- Ruddlesden-Popper Ba2ZrO4, (001) film at +2% biaxial strain, space group P42/ncm, the ideal Ruddlesden-Popper cell's axes a ≤ b: DFT-PBEsol (remark: not checked against measurements) lattice constant a 4.259 Å, lattice constant b 4.259 Å, lattice constant c 13.119 Å, volume per formula unit 118.96 Å³, mean bond angle at the anions that join octahedra 175.3 degrees
- Cl-substituted anatase TiO2(101), with 7.8 O/nm² of the initially bare surface replaced by 2 Cl per O, 1.16 nm² surface cell: r2SCAN+rVV10 (remark: a rebuilt layer, which a real surface needn't reach; from a provisional projection) mean ICOHP of the intact back bonds to O before the modification (lifted surface Ti bonded to 2 Cl of the added atoms) -4.08 eV, mean ICOHP of the intact back bonds to O after the modification (lifted surface Ti bonded to 2 Cl of the added atoms) -4.33 eV
- ZrO2 + 6.25 at.% Er (cation basis), orthorhombic Pbca, antipolar, with 1.56% of O sites empty to balance the dopant charge, cell and ions relaxed to zero stress, single Zr30Er2O63 SQS cell: HSE06 on r2SCAN+rVV10 geometries (remark: not checked against measurements; 4f levels left out) calculated band gap (counting any defect levels) 4.92 eV
- cubic zirconium monocarbide (ZrC) (space group Fm-3m, cubic), Zr-site Ru: optB86b-vdW on r2SCAN geometries (remark: not checked against measurements) solution energy (against bulk Ru and bulk Zr) 4.20 eV
- Ru(0001) with 1.0 F per nm² on its terrace, etch step *RuOF + *F → RuOF2(g) (the Ru is an adatom, and takes F from the terrace), 1.01 nm² cell: r2SCAN+rVV10 (remark: not checked against measurements; the open-shell product is less sure) overall barrier (largest rise from any state to a later one, desorption included) 4.76 eV
- low-density amorphous InGaZnO4 (5.53 g/cm³), Zn atom (bonded to 4 O; 2.01 Å from the defect) at an O vacancy (charge +2; the missing O was bonded to 2 Ga and 1 Zn; nearest metals Ga at 1.8 Å, Zn at 2.0 Å, Ga at 2.1 Å, Ga at 3.3 Å and Ga at 3.7 Å): HSE06 on r2SCAN geometries (remark: such values missed their lab check; a learned potential made the glass; the sign means little, as η is near 1) quadrupole coupling C_Q of ⁶⁷Zn 20.5 MHz
- a free-standing (110) film of 6 cation layers cut from tetragonal (P42/nmc) HfO2, indexed on a 3.6 × 3.6 × 5.2 Å cell, with 1 × (O replaced by NH) on each face per 26 Å² cell: HSE06 on r2SCAN+rVV10 geometries (remark: not checked against measurements; the film left that phase as it relaxed, and what it became depends on the search; sensitive to the arrangement of H; the k-mesh can miss a band edge) ionisation energy (mean of both faces) 6.29 eV, electron affinity (mean of both faces) 1.96 eV, calculated band gap (counting any surface states) 4.33 eV
- the gas-phase dissociative ionization e⁻ + Hf(NMe2)2(OH) → Hf(NMe2)2⁺ + OH + 2 e⁻: B2GP-PLYP-D3(BJ)//ωB97X-D3(BJ) (remark: not checked against measurements) thermochemical threshold energy at 0 K 11.16 eV
- hexagonal indium(III) nitride (InN) (space group P63mc, hexagonal), TSD with Burgers vector 1c, Burgers vector [0001], line along [0001], core structure: double 6 ring, with its middle columns unbonded, dipole array with cores 21 Å apart: DFT-r2SCAN (remark: not checked against measurements) prelogarithmic elastic factor 0.824 eV/Å, excess volume per unit length -0.6 Å³/Å
- Pca2₁ HfO2 with 25% Ti on the cation sites, stress-free cell, one SQS of composition Hf24Ti8O64, uniform +P to -P reversal, polar ↔ spacer layers: r2SCAN+rVV10 (remark: this method missed its lab check; real films switch at far lower fields) intrinsic coercive field from the path's steepest slope (forward) 9.2 MV/cm, intrinsic coercive field from the path's steepest slope (backward) 12.4 MV/cm
- K + Bi system (two neutral atoms in free space), lowest unrestricted SCF solution located: scalar-relativistic r2SCAN net number of unpaired spins (0.3 Å apart) 2, net number of unpaired spins (0.35 Å apart) 2, net number of unpaired spins (0.4 Å apart) 2, net number of unpaired spins (0.45 Å apart) 2, net number of unpaired spins (0.5 Å apart) 2, net number of unpaired spins (0.6 Å apart) 2
- 2×1-reconstructed Si(001) with rebonded SB steps, otherwise H-terminated, reaction PH2C(CH3)3(g) → PHC(CH3)3* + H* (dissociative adsorption) at two neighbouring rebonded atoms at a step's foot (bare Si and bare Si), 4.73 nm² surface cell: HSE06-D3(BJ)//r2SCAN+rVV10 (remark: not checked against measurements) adsorption energy before reaction (negative if bound) -1.86 eV, reaction energy (from the separated reactants to the product) -2.96 eV